Simulation summary

- SnSb2Te4 [R-3m], (10-110) surface, ending in Te over Sb, from the bulk band edges: HSE06 hybrid DFT ionization potential 4.5 eV
- monoclinic AgCdAlTe$_3$ [Cm], iron dopant on an aluminum site (Fe$_{Al}$), defect formation energy minimized over growth conditions: r2SCAN+rVV10 with HSE06 band edges formation energy with Fermi level at valence band top (charge 0) 0.45 eV, formation energy with Fermi level at valence band top (charge -1) 0.93 eV, formation energy with Fermi level at valence band top (charge -2) 2.65 eV
- CaBe2As2 [P-3m1], (10-11) surface, ending in Be over As: r2SCAN meta-GGA tensile surface stress averaged over directions 0.6 N/m
- stannite Cu$_2$HgSnS$_4$, dilute As dopant: r2SCAN meta-GGA (remark: it replaces S; with a chemical potential of -0.48 eV for the replaced atom) heat of solution from its element 0.63 eV
- vacancy-ordered double perovskite rubidium hexabromotitanate(IV), (110) surface plane, outermost layer 2 Br, subsurface Rb$_2$TiBr$_2$, from the bulk band edges: r2SCAN+rVV10 electron affinity 5.0 eV
- trigonal dicalcium nitride [P$\bar{3}$m1]: r2SCAN+rVV10 nearest neighbours (Ca–N) 2.41 Å
- orthorhombic Zr$_3$PdPt$_2$In$_2$Ga [Amm2], (011) surface plane, outermost layer a half layer of In, subsurface ZrIn and, on the other side, outermost layer a half layer of In, subsurface Pt: r2SCAN meta-GGA mean surface energy 1.69 J/m², mean tensile surface stress averaged over directions 1.9 N/m
- chalcopyrite copper indium telluride, tellurium vacancy defect (v$_{Te}$): r2SCAN+rVV10 with HSE06 band edges transition level above valence band (0/-1) 0.81 eV, transition level below conduction band (0/-1) 0.21 eV, transition level above valence band (-1/-2) 0.93 eV, transition level below conduction band (-1/-2) 0.09 eV